## thallium copper vanadium oxide (TlCu5V3O13) [P-1]
r²SCAN shifted to the HSE06 gap results
optical absorption edge at 1 μm⁻¹ (direct transitions only): 3.09 eV
theoretical absorption edge offset above E_g: 0.08 eV
optical absorption edge at 10 μm⁻¹ (direct transitions only): 3.29 eV
α_direct at λ = 589 nm: 0.00 per μm
ideal solar cell efficiency for a 0.5 μm thick absorber with direct absorption only: 3.7 %